First-principles data

amorphous In-Ga-Zn oxide (In:Ga:Zn = 1:3:6), Zn atom (bonded to 4 O; to 5 O without the defect; 2.85 Å from the defect) at an O vacancy (charge +2; the missing O was bonded to 1 Ga and 3 Zn; nearest metals Zn at 1.7 Å, Ga at 2.3 Å, Ga at 2.6 Å, Zn at 2.8 Å and Zn at 2.8 Å) / r2SCAN (remark: not checked against measurements; a learned potential made the glass; includes a lasting rearrangement of the glass; without the cell's charged background, about 0.2 eV higher per unit of positive charge; with the core hole its sign may differ) / initial-state ΔBE(Zn 1s) vs. the Zn mean in the defect-free film 0.21 eV / defect-induced initial-state shift in the Zn 1s binding energy of the same atom -0.07 eV
non-crystalline In-Zn oxide of metal composition In:Zn = 1:2, Zn atom (bonded to 5 O; 3.69 Å from the defect) at an O vacancy with one H 2.6 Å away (charge -1; as H on metal; the missing O was bonded to 2 In and 1 Zn; the metals nearest to the vacant site are Zn at 1.7 Å, In at 1.7 Å, In at 1.9 Å, In at 3.2 Å and Zn at 3.7 Å) / r2SCAN (remark: not checked against measurements; a learned potential made the glass; metals trap two of the electrons, and in HSE06 such forms are almost never as stable as charge +1; without the cell's charged background, about 0.2 eV higher per unit of positive charge; with the core hole its sign may differ) / initial-state ΔBE(Zn 1s) vs. the Zn mean in the defect-free film -0.27 eV / defect-induced initial-state shift in the Zn 1s binding energy of the same atom -0.11 eV
non-crystalline Ga-Zn oxide of metal composition Ga:Zn = 1:1, Zn atom (bonded to 4 O; 2.42 Å from the defect) at interstitial H (charge +1; as a hydroxyl; nearest metals Zn at 2.4 Å, Zn at 2.4 Å, Zn at 2.6 Å, Ga at 2.7 Å and Zn at 2.7 Å) / r2SCAN (remark: not checked against measurements; a learned potential made the glass; includes a lasting rearrangement of the glass; without the cell's charged background, about 0.2 eV higher per unit of positive charge; with the core hole its sign may differ) / initial-state ΔBE(Zn 1s) vs. the Zn mean in the defect-free film 0.03 eV / defect-induced initial-state shift in the Zn 1s binding energy of the same atom -0.01 eV
amorphous Ga-Zn oxide (Ga:Zn = 1:5), Zn atom (bonded to 4 O; 3.97 Å from the defect) (the lower in shift of 2 such) at an O vacancy (charge 0; the missing O was bonded to 1 Ga and 3 Zn; nearest metals Zn at 1.4 Å, Zn at 1.8 Å, Zn at 1.9 Å, Ga at 3.0 Å and Zn at 3.4 Å) / r2SCAN (remark: not checked against measurements; a learned potential made the glass; includes a lasting rearrangement of the glass; with the core hole its sign may differ) / initial-state ΔBE(Zn 1s) vs. the Zn mean in the defect-free film -0.28 eV / defect-induced initial-state shift in the Zn 1s binding energy of the same atom 0.25 eV